C19H12BrN [P-1, No. 2] / r²SCAN+rVV10 / ΔE_f 0.0 eV atom⁻¹
La2Y3Ag3 [Immm, No. 71] / r2SCAN / bare Drude plasma energy 3.29 eV / lowest principal unscreened plasma frequency 2.68 eV / first (lowest) plasmon energy 11.12 eV / −ε′/ε″ (633 nm) 0.66 / solar energy absorption of an opaque layer 37 % / visible transmittance T_vis at a film thickness of 10 nm 34 %